First-principles data

Calculations on ordered Al$_{1.5}$Ga$_{0.5}$O$_{3}$ [R3] (+2% equibiaxial strain in (0001)) with PBEsol yield a harmonic mean of the directional hole effective masses of 0.982 m0, an E$_{strain}$ of 11.05 meV per atom and a direction-averaged in-plane stress σ$_{ip}$ (positive for tension) of 10.09 GPa. Calculations on wurtzite boron phosphide [P6$_{3}$mc] with PBE yield a harmonic mean of the directional hole effective masses of 0.363 m0. With PBEsol, we obtain for LaYSc$_{2}$O$_{6}$ [I$\bar{4}$2m] (remark: doubtful) a harmonic mean of the directional hole effective masses of 0.996 m0. With r2SCAN, we obtain for PbGe$_{4}$Se$_{3}$Te$_{2}$ [R3m] (biaxially strained by +2.4% in the (0001) plane, cell otherwise fixed) a harmonic mean of the directional hole effective masses of 0.386 m0, an E$_{strain}$ of 9.607 meV per atom and a direction-averaged in-plane stress σ$_{ip}$ (positive for tension) of 2.413 GPa. Calculations on Al5SbAs4 [R3m] with PBEsol+D3(BJ) yield a harmonic mean of the directional hole effective masses of 0.275 m0. Calculations on WMo$_{3}$SeTe$_{7}$ [P3m1] with r2SCAN+rVV10 yield a harmonic mean of the directional hole effective masses of 1.340 m0. When unstrained TiO2 (anatase, I41/amd) is measured, the hole mass is 0.8 m_e. With AM05, we obtain for titania(B) (+1.2% [001] uniaxial strain) a harmonic mean of the directional hole effective masses of 3.342 m0, an E$_{strain}$ of 1.036 meV per atom and a tension-positive uniaxial stress of 2.349 GPa. With LDA, we obtain for Pb$_{2}$HfZrO$_{6}$ [P4/mmm] (remark: doubtful) a harmonic mean of the directional hole effective masses of 0.444 m0. With PBEsol, we obtain for Y$_{2}$ScInN$_{4}$ [R3m] (-2.4% equibiaxial strain in (11$\bar{2}$0)) a harmonic mean of the directional hole effective masses of 0.421 m0, an E$_{strain}$ of 18.83 meV per atom and a direction-averaged in-plane stress σ$_{ip}$ (positive for tension) of -9.773 GPa. Calculations on an isolated sheet of indium monosulfide with PBE+D3(BJ)+SOC (remark: doubtful) yield a harmonic mean of the directional hole effective masses of 4.458 m0. Calculations on La$_{2}$YScO$_{6}$ [P3m1] with PBE yield a harmonic mean of the directional hole effective masses of 4.103 m0. With r2SCAN, we obtain for MgCdSnGeO$_{6}$ [R3] a harmonic mean of the directional hole effective masses of 1.914 m0.